DFT (r2SCAN) gives NaCaCuSi (Pmn21) a density of 2.67 g/cm^3, a signed distance to the hull of all other phases (positive above) of 179 meV per atom and a cohesive energy E$_{c}$ of 3.08 eV/atom.